- YScSb2 (R-3m), Ge substituting for Sb, 1 in 14: r²SCAN substitution energy E_sub 1.08 eV
- BaMnRhP2 (No. 119), Re on the Mn site (Re_Mn), 1 out of 5: r²SCAN substitution energy E_sub -0.16 eV
- Ba2CdAsBi (No. 36), Si on the As site (Si_As), 1 out of 6: PET-OMat-S (machine-learned potential) substitution energy E_sub 1.89 eV
- BaCa2Mg (No. 123), Zn on the Mg site (Zn_Mg), 1 out of 8: r²SCAN+D3(BJ)-ATM+SOC substitution energy E_sub -0.18 eV
- SrRu2O6 (No. 162), Se on the O site (Se_O), 1 out of 18: r²SCAN+D3(BJ) (remark: doubtful: the cells may differ in a second way, such as a distortion that only some of them made, so their differences needn't come from the stated change) substitution energy E_sub 2.39 eV
- BaIr2Ga3 (No. 63), In on the Ga site (In_Ga) (6-fold site), 1 out of 12: SevenNet-l3i5 (machine-learned potential) substitution energy E_sub 0.90 eV
- Ca5Hg3 (Fmmm), Ga substituting for Hg (9-fold site), 1 in 12: PBEsol substitution energy E_sub 0.34 eV
- Li4BaAs2 (No. 166), Si on the As site (Si_As), 1 out of 14: optB88-vdW (remark: doubtful: it includes the strain energy of another functional's geometry) substitution energy E_sub 2.78 eV
- Ga6Al2N3As5 (P1), P substituting for N (site 2 of 3), 1 in 6: BLYP+D3 (remark: doubtful: it includes the strain energy of another functional's geometry) substitution energy E_sub 0.08 eV
- In3Sn (No. 123), Pb on the Sn site (Pb_Sn), 1 out of 8: HSE06 (remark: doubtful: the cells may differ in a second way, such as a distortion that only some of them made, so their differences needn't come from the stated change) substitution energy E_sub -0.06 eV
- Pt2Ge (No. 157), W on the Pt site (W_Pt) (11-fold site), 1 out of 18: MACE-MPA-0 (machine-learned potential) substitution energy E_sub 1.61 eV
- CaGeO3 wollastonite (No. 2), Bi on the Ge site (Bi_Ge) (site 2 of 3), 1 out of 6: OFR2 (remark: doubtful: it includes the strain energy of another functional's geometry) substitution energy E_sub 3.53 eV
- Sr2Pt4Zn3In (P-4m2), Tl substituting for In, 1 in 4: r²SCAN substitution energy E_sub 0.89 eV
- Pd5HgAs (No. 123), Co on the Pd site (Co_Pd) (12-fold site), 1 out of 20: r²SCAN (remark: doubtful) substitution energy E_sub 0.89 eV
- Ba2Au3SnSb4 (No. 21), Y on the Ba site (Y_Ba), 1 out of 6: r²SCAN+rVV10 (remark: doubtful: it includes the strain energy of another functional's geometry) substitution energy E_sub 0.95 eV
- CdIn2O4 (No. 141), Ca on the Cd site (Ca_Cd), 1 out of 4: r²SCAN substitution energy E_sub -3.90 eV